Simulation summary

formula  symmetry  theory  EFG V_zz (Mn) [×10²¹ V/m²]  EFG asymmetry parameter η at the Mn site  size of the Mn NMR quadrupolar coupling C_Q [MHz]  maximum manganese nuclear quadrupole resonance (NQR) frequency [MHz]  EFG V_zz (Ge) [×10²¹ V/m²]  EFG asymmetry parameter η at the Ge site
MnGeS3O12  R3c  r²SCAN+U  -0.24  0.00  1.90  0.571  -1.10  0.00